DFT results

In₂RuFeO₆ [R3, no. 146] (at the lattice parameters of Bi₂RuFeO₆) was studied in GGA-PBEsol (remark: doubtful), where its largest spin moment on one atom equals 3.638 μB. HgZnTe₂ [P3m1, no. 156] was studied in LDA (remark: doubtful: the gap is so narrow that the bands may be crossed or inverted), where its calculated smallest direct gap equals 0.140 eV. WMoGeSi₃ [Amm2, no. 38] (ε_biax = -0.5% in the (100) plane) was studied in PET-OMat-S (machine-learned potential), where its volume equals 13.9 Å³ per atom. In2GaAlN4 [Cm] was studied in HSE06, where its calculated band gap equals 1.65 eV. Within GW (G0W0@PBE), InGaO₃ [R3̄, no. 148] is found to have a calculated band gap of 3.16 eV. In the lab, InGaO3 (β-Ga2O3 type, C2/m) shows a band gap of 3.3 eV (approximate). In₄PAs₃ [Pc, no. 7] was studied in PET-MAD-S 1.6 (machine-learned potential), where its bulk modulus equals 58 GPa. Within vdW-DF-cx, CaH12O6Br2 [P321] (+0.5% uniaxial strain along [0001]) is found to have a mean electron mass of 0.40 electron masses. In₃GaO₆ [R3, no. 146] (ε_biax = +2% in the (0001) plane) was studied in r²SCAN, where its mean electron mass equals 0.18 electron masses. Within GGA-PBEsol, TaWC₂ [P6̄m2, no. 187] is found to have a density of states within about 0.2 eV of the Fermi level of 0.380 states/eV per atom and a mean Fermi velocity of 6.571 10⁵ m/s. Hf₂ZrSe₆ [P3̄m1, no. 164] was studied in GGA-PBE, where its calculated band gap equals 0.17 eV. ReMoO₆ [P4/mmm, no. 123] was studied in GGA-PBE, where its density of states within about 0.2 eV of the Fermi level equals 0.162 states/eV per atom. SbGaAl₂N₄ [P3m1, no. 156] was studied in r²SCAN, where its density of states within about 0.2 eV of the Fermi level equals 0.355 states/eV per atom.